compound, system, theory, remark, quadrupole coupling C_Q of ²H [MHz], field-gradient asymmetry η
low-density a-InGaZnO₄ (ρ = 4.75 g/cm³), "H atom (neighbours Ga at 1.71 Å (which has 4 O), In at 2.03 Å (5 O), In at 2.40 Å (5 O); nearest O at 2.49 and 2.50 Å) at interstitial H (charge -1; as H on metal; nearest metals Ga at 1.7 Å, In at 2.0 Å, In at 2.4 Å, In at 3.2 Å and Ga at 3.4 Å)", HSE06 on r²SCAN geometries, "such values missed their lab check, which had only other elements; a learned potential made the glass; usually not the lowest form at this charge", 0.046, 0.66